Calculated properties

## Hg2SeTe [Pmc21], on the lattice of Pb2SeTe
PBEsol results
mean distance to the closest neighbouring atom: 2.699 angstrom
Hg-site bond length averaged over the 6 nearest neighbours: 3.291 angstrom

## W3Mn3Pt2 intermetallic [P-6m2, #187], +3% biaxial strain in the (11-20) plane, other dimensions held
PBEsol results
mean distance to the closest neighbouring atom: 2.593 angstrom
shortest Mn–neighbor distance in the first coordination shell: 2.467 angstrom
maximum distance from Mn to its first-shell neighbors: 3.107 angstrom

## ruthenium zirconium titanium nitride RuZrTiN3 [P3m1, #156], on the lattice of HfZrTiN3
PBEsol results
mean distance to the closest neighbouring atom: 2.119 angstrom
Ru-site bond length averaged over the 6 nearest neighbours: 2.208 angstrom

## 2H-germanium, -3% biaxial strain in the (0001) plane, other dimensions held
PBE results
mean distance to the closest neighbouring atom: 2.437 angstrom
shortest Ge–neighbor distance in the first coordination shell: 2.437 angstrom
maximum distance from Ge to its first-shell neighbors: 2.479 angstrom